Calculated properties

CuFe$_4$NiPd$_2$ in P4/mmm, No. 123 was studied in MACE-MPA-0 (machine-learned potential), where its shear modulus (Hill average) equals 59.00 GPa, its Young's modulus (Hill average) equals 156.9 GPa, its elastic constant C11 equals 257.8 GPa, its elastic constant C12 equals 61.03 GPa, its elastic constant C13 equals 127.7 GPa and its elastic constant C33 equals 239.2 GPa.
Within BEEF-vdW, Mg$_2$NSc in R$\bar{3}$m, No. 166 is found to have a formation energy of -0.3 eV per atom.